Q: What does PBEsol on rescaled r²SCAN geometries give for a substrate-free layer, 3.1 nm thick, parallel to the (111) plane of Cu (Fm-3m) (15 atomic layers thick, top surface covered by an ordered oxygen overlayer at 9 atoms nm⁻²) (remark: not checked against measurements)?
A: The adsorption energy per O atom relative to ½ O<sub>2</sub> (negative = bound, no ZPE) is -1.14 eV.